DFT results

When MgLaCu2Ge2 (space group P-3m1) (on the lattice of MgLaPd2Ge2) is calculated with BLYP, the density of states within about 0.2 eV of the Fermi level is 0.442 states/eV per atom.
When AlNiCu2 (space group Pmm2) is calculated with MN12-SX, the density of states within about 0.2 eV of the Fermi level is 0.251 states/eV per atom and the mean Fermi velocity is 9.692 10⁵ m/s.
We ran r²SCAN+SOC on ZrWN (space group Imma) (fixed TiWN cell) and found that its density of states within about 0.2 eV of the Fermi level is 0.352 states/eV per atom.
When NiAl₂ (space group P-3m1) is calculated with DFT (PBEsol), the density of states within about 0.2 eV of the Fermi level is 0.399 states/eV per atom, the mean Fermi velocity is 6.325 10⁵ m/s, the Drude plasma energy (mean over directions) is 6.331 eV, the Drude plasma energy (in the basal plane) is 6.322 eV, the Drude plasma energy (along c) is 6.347 eV and the resistivity times mean free path, ρλ (mean over directions) is 9.585 10⁻¹⁶ Ω m².
When CaMnRhP₂ (space group I-4m2) (+1% strain along the [100] axis, no transverse cell relaxation) is calculated with DFT (PBEsol), the density of states within about 0.2 eV of the Fermi level is 0.426 states/eV per atom, the energy relative to the unstrained cell is 1.310 meV/atom and the uniaxial stress, positive in tension is 2.788 GPa.
We ran HSE12 on CrIrSe (space group Cmcm) and found that its density of states within about 0.2 eV of the Fermi level is 0.214 states/eV per atom.
When YPO₂F₂ (space group P-4m2) is calculated with DFT (PBEsol), the density of states within about 0.2 eV of the Fermi level is 0.141 states/eV per atom.
When ScNi₄Cu (space group F-43m) (under 4 GPa pressure) is calculated with DFT (PBEsol), the density of states within about 0.2 eV of the Fermi level is 1.015 states/eV per atom.
When Ni₄N (space group Pm-3m) (-2.4% (001) biaxial strain) is calculated with DFT (PBEsol), the density of states within about 0.2 eV of the Fermi level is 1.585 states/eV per atom, the spin polarisation near the Fermi level is -39.53 %, the largest spin moment on one atom is 0.624 μB, the energy relative to the unstrained cell is 17.37 meV/atom and the mean in-plane stress, positive in tension is -12.42 GPa.
We ran DFT-LDA on TaRh₅ (space group P-62m) and found that its density of states within about 0.2 eV of the Fermi level is 1.230 states/eV per atom.
When Nb₃Ta₂Mo₂ (space group R-3m) (fixed Nb₃W₂Mo₂ cell) is calculated with SG4, the density of states within about 0.2 eV of the Fermi level is 0.872 states/eV per atom.
We ran LAK on L12 Ni₃Mn (space group Pm-3m) and found that its density of states within about 0.2 eV of the Fermi level is 0.443 states/eV per atom, its spin polarisation near the Fermi level is -42.95 % and its largest spin moment on one atom is 3.708 μB. Measurements on it find an ordered moment of 3.2 μB (for Mn, ordered alloy).